Calculated properties

Within ωB97M-V//ωB97X-D3(BJ), gaseous Co(CO)2(NO)(thf) (name: dicarbonyl(nitrosyl)(tetrahydrofuran)cobalt) (remark: spin-contaminated) is found to have a Co 3d character of the vertically ionized orbital of 52 %, a N 2p character of the vertically ionized orbital of 22 %, an O 2p character of the vertically ionized orbital of 18 %, a C 2p character of the vertically ionized orbital of 4 % and a root-mean-square orbital radius r_rms of the electron removed by vertical ionization of 1.6 Å.